Computed values

## the reactant complex of the gas-phase protolysis ZrCl4 + (CH3)2NNH2 → Zr(CH3N(CH3)NH)Cl3 + HCl, singlet
ωB97X-D3(BJ) results
Zr-Cl distance (bond that the reaction breaks): 2.41 Å
Zr-Cl Mayer bond order (bond that the reaction breaks): 0.91
H-N distance (bond that the reaction breaks): 1.01 Å
H-N Mayer bond order (bond that the reaction breaks): 0.94
Zr-N distance (bond that the reaction forms): 2.36 Å
Zr-N Mayer bond order (bond that the reaction forms): 0.66

## the transition state of the gas-phase protolysis ZrCl4 + PH3 → Zr(PH2)Cl3 + HCl, singlet path
ωB97X-D3(BJ) results
Zr-Cl distance (breaking bond): 2.72 Å
Zr-Cl Mayer bond order (breaking bond): 0.45
H-P distance (breaking bond): 1.83 Å
H-P Mayer bond order (breaking bond): 0.34
Zr-P distance (forming bond): 2.64 Å
Zr-P Mayer bond order (forming bond): 0.82